First-principles data

[ωB97M-V//ωB97X-D3(BJ)] gaseous Zn(NH2), name: amidozinc: energy of the optimised cation relative to the vertically ionised molecule = -0.08 eV, ΔE for anion relaxation from the neutral equilibrium structure = -0.06 eV
[DFT-r2SCAN] Pt (platinum) [Fm3̄m], interstitial F (Fᵢ) diffusion (remark: not checked against measurements; run without spin, though r2SCAN would give the crystal moments): 3D migration energy barrier E_m without zero-point correction = 0.70 eV, migration energy for three-dimensional diffusion including zero-point energy = 0.69 eV